{"compound": "Si(001)–Si3N4 interface", "system": "Si atom (bonded to 2 N at 1.65 to 1.77 Å and 2 Si at 2.38 to 2.40 Å; 1.6 Å from the defect's centre; 1.0 Å into the Si from the interface) at an N dangling bond (backed by two Si) (charge -1; 0.3 Å into the amorphous Si3N4 from the interface) in a stack", "method": "PBEsol ΔSCF on HSE06 geometries", "remark": "atoms' shifts narrowly missed their lab check; one small model of the interface; the frozen core made Si's shifts 12% too large in test molecules", "Si 2p core-level shift (CLS) referenced to the same atom in the defect-free cell [eV]": -0.91, "initial-state term of ΔE_B(Si 2p) relative to the same atom in the defect-free model [eV]": -0.94, "final-state component of the Si 2p CLS vs. the same atom in the defect-free cell [eV]": 0.03}
{"compound": "polar orthorhombic (Pca21) ZrO2 with Al on 12.5% of the cation sites and compensating vacancies on 3.12% of the O sites, with the dopants filling adjacent cation planes in turn, normal to the polar phase's b axis", "system": "stress-free, Zr28Al4O62 cell", "method": "r2SCAN+rVV10", "remark": "the polar phase is strongly distorted", "Q_Bader(Al), mean [e]": 2.58, "Q_Bader(Zr), mean [e]": 2.69, "Q_Bader(O), mean [e]": -1.38}
{"compound": "unimolecular decomposition of the free CHFClBr cation to Br + CHFCl⁺", "method": "ωB97M-V//ωB97X-D3(BJ)", "remark": "not checked against measurements", "D(0 K) [eV]": 0.34}
{"compound": "amorphous InGaZnO4 cooled from the melt at 270 K/ps", "system": "Ga atom (bonded to 5 O; 3.21 Å from the defect) at an O vacancy holding two H (charge +2; as one H on metal and a hydroxyl; the missing O was bonded to 1 In, 1 Ga and 2 Zn; nearest metals Ga at 1.8 Å, In at 2.1 Å, Zn at 2.4 Å, Zn at 2.5 Å and In at 3.5 Å)", "method": "r²SCAN", "remark": "not checked against measurements; a learned potential made the glass; without the cell's charged background, about 0.2 eV higher per unit of positive charge; with the core hole its sign may differ", "initial-state ΔBE(Ga 1s) vs. the Ga mean in the defect-free film [eV]": 0.04, "change in the atom's initial-state Ga 1s binding energy on introducing the defect [eV]": 0.08}
{"compound": "Ag4 adsorbed on single-layer 1T-HfS2", "system": "lowest form found, unreacted with the surface", "method": "r2SCAN+rVV10 in VASP", "remark": "this method missed its lab check", "cluster binding energy per atom with respect to atoms in vacuum (> 0 if bound) [eV]": 1.91}
{"compound": "Ir (iridium)", "space_group": "Fm-3m", "system": "Hf solute substituting for Ir at the 60° dislocation with Burgers vector 1/2⟨110⟩, Burgers vector 1/2⟨110⟩, line along ⟨110⟩, glide plane (111), one defect per 8.1 Å of line", "method": "GGA-PBEsol", "Hf nearest-neighbour distance at the dislocation core [Å]": 2.66, "Loewdin partial charge of the hafnium atom at the dislocation core [e]": -0.02, "distance r from the core center, most stable site [Å]": 4.2, "excess Voronoi volume of its most stable site in the clean dislocation core [%]": 8.2}
{"compound": "third transition state in the aqueous cleavage of the Si-O bond of Si(OH)2F-OSiH3 (a cluster model of SiO2) by water (helped by NH4⁺)", "system": "3 further explicit waters, etchant at 1 mol/L, associative path; at this point: H transfer", "method": "ωB97M-V/SMD//B3LYP-D4", "WBI of the Si–O bond to the leaving group": 0.42, "q_IAO(central Si) [e]": 1.93, "IAO charge on the leaving O [e]": -0.88}
{"compound": "HexSH adsorbed on bare RuO2(110)", "system": "coverage 0.85 per nm², intact", "method": "rev-vdW-DF2", "remark": "at best metastable, as a reacted form is lower in r2SCAN+rVV10", "shortest interfacial S-Ru bond, adsorbate S to substrate Ru [Å]": 2.42}